formula  symmetry  case  method  remark  result
Sr2Ir4ZnSn3  P-4m2  neutral Ir vacancy (V(Ir)) (site 2 of 3), 30-atom supercell  GGA-PBEsol  -  electronic DOS in a window of about ±0.4 eV centered on the Fermi energy 0.482 states/eV per atom
YSc3Cu4  P4/mmm  neutral Sc vacancy (V(Sc)) (site 3 of 3), 32-atom supercell  DFT-LDA  -  electronic DOS in a window of about ±0.4 eV centered on the Fermi energy 0.848 states/eV per atom
NbWS2Se2  Cm  Cl replacing S (Cl(S)) (site 3 of 4), 1/8 substitution  optB88-vdW  doubtful: the average over energy may be far from the value at the Fermi level itself, and can even change the other way  electronic DOS in a window of about ±0.4 eV centered on the Fermi energy 0.386 states/eV per atom
ZrPt6Ag  P4/mmm  Zn substituting for Pt (next to 4 Ag and 8 Pt), 16.7% Zn  HISS  -  electronic DOS in a window of about ±0.4 eV centered on the Fermi energy 0.230 states/eV per atom
LaNb2Ni9  C2/m  neutral Nb vacancy (V(Nb)), 36-atom supercell  GGA-PBEsol  -  electronic DOS in a window of about ±0.4 eV centered on the Fermi energy 1.116 states/eV per atom
Co5Al3Ga3  Imm2  -  DFT-LDA  -  electronic DOS in a window of about ±0.4 eV centered on the Fermi energy 0.502 states/eV per atom
Zr8C4O  P-4m2  B substituting for C (site 3 of 3), 1 in 8  r2SCAN+SOC  -  electronic DOS in a window of about ±0.4 eV centered on the Fermi energy 0.486 states/eV per atom
monoclinic WP2  -  Ag replacing W (Ag(W)), doped with 16.7% silver  HSEsol+SOC  -  electronic DOS in a window of about ±0.4 eV centered on the Fermi energy 0.216 states/eV per atom
quadruple perovskite AgCu3V4O12  -  -  GGA-PBEsol  -  electronic DOS in a window of about ±0.4 eV centered on the Fermi energy 0.391 states/eV per atom
In3Al2N3As2  Cm  -  r2SCAN+SOC  -  electronic DOS in a window of about ±0.4 eV centered on the Fermi energy 0.046 states/eV per atom
Fe2PtAl3  P4/mmm  neutral Al vacancy (V(Al)) (14-fold site), 24-atom supercell  GGA-PBEsol  -  electronic DOS in a window of about ±0.4 eV centered on the Fermi energy 0.740 states/eV per atom; spin polarization near E_F -25.28 %; largest single-site spin moment (m_max) 1.471 μB
SrNiO3  Pm-3m  neutral Sr vacancy (V(Sr)), 40-atom supercell  HSE06 hybrid DFT  doubtful  electronic DOS in a window of about ±0.4 eV centered on the Fermi energy 0.278 states/eV per atom; spin polarization near E_F -99.95 %; M_tot per cell 2 μB; largest single-site spin moment (m_max) 1.008 μB
Pt5Cu7  C2/m  neutral O interstitial, 36-atom cell  HISS  -  electronic DOS in a window of about ±0.4 eV centered on the Fermi energy 0.316 states/eV per atom
Ti5S4  I4/m  -  DFT-LDA  -  electronic DOS in a window of about ±0.4 eV centered on the Fermi energy 0.761 states/eV per atom
Mn2Ge  I4/mmm  -  r2SCAN meta-GGA  -  electronic DOS in a window of about ±0.4 eV centered on the Fermi energy 0.697 states/eV per atom; spin polarization near E_F 5.24 %; largest single-site spin moment (m_max) 3.039 μB
SrZnF5  C2/c  K substituting for Sr, 1 in 4  r2SCAN meta-GGA  doubtful: the average over energy may be far from the value at the Fermi level itself, and can even change the other way  electronic DOS in a window of about ±0.4 eV centered on the Fermi energy 0.684 states/eV per atom
Zn2Ga2Al3  P-1  neutral Ga vacancy (V(Ga)), 28-atom supercell  DFT-LDA  -  electronic DOS in a window of about ±0.4 eV centered on the Fermi energy 0.372 states/eV per atom
Ca2TiRh4As3  P-4m2  P replacing As (P(As)) (4-fold site), 1/9 substitution  HSE06 hybrid DFT  -  electronic DOS in a window of about ±0.4 eV centered on the Fermi energy 0.426 states/eV per atom
TiRhSi  Pnma  -  HSE06 hybrid DFT  -  electronic DOS in a window of about ±0.4 eV centered on the Fermi energy 0.544 states/eV per atom; arithmetic mean of the Voigt and Reuss shear moduli 105.5 GPa; Young's modulus (Voigt–Reuss–Hill average) 271.2 GPa; polycrystalline Poisson's ratio ν (Hill average) 0.285; polycrystalline longitudinal elastic wave velocity v_l 7.083 km s⁻¹; S-wave velocity of the polycrystalline material 3.884 km s⁻¹
BaMg2AgZn  I4mm  -  r2SCAN+SOC  -  electronic DOS in a window of about ±0.4 eV centered on the Fermi energy 0.630 states/eV per atom
tetragonal YC2  I4/mmm  B replacing C (B(C)), 1/16 substitution  r2SCAN+SOC  -  electronic DOS in a window of about ±0.4 eV centered on the Fermi energy 0.246 states/eV per atom
ZrRuPdGa  I-4m2  neutral Ru on the Pd site (Ru(Pd)), 32-atom supercell  SCAN+rVV10  -  electronic DOS in a window of about ±0.4 eV centered on the Fermi energy 0.342 states/eV per atom
Ti2Mo8Ge3Si3  P1  neutral Ge vacancy (V(Ge)) (next to 2 Ge and 8 Mo), 32-atom supercell  HSE06 hybrid DFT  -  electronic DOS in a window of about ±0.4 eV centered on the Fermi energy 0.403 states/eV per atom
FePd2Au  P4/mmm  Mn substituting for Fe, 1 in 8  r2SCAN meta-GGA  -  electronic DOS in a window of about ±0.4 eV centered on the Fermi energy 0.576 states/eV per atom; spin polarization near E_F -55.01 %; M_tot per cell 31.23 μB; largest single-site spin moment (m_max) 3.991 μB